Within r²SCAN+rVV10, HBr adsorbate on a fluorinated wurtzite-type ZnO(10-10) slab, 11.9 F atoms/nm² (non-dissociative adsorption, θ = 0.75 nm⁻²) (remark: the surface is metastable, as it has a lower form; at best metastable, as a reacted form is lower in r2SCAN+rVV10) is found to have a shortest bond from adsorbate Br to surface Zn of 3.08 Å, a shortest hydrogen bond (Br-H···F, from the adsorbate's H to the acceptor) of 1.64 Å and a largest change in Br-H bond length on adsorption of 0.044 Å.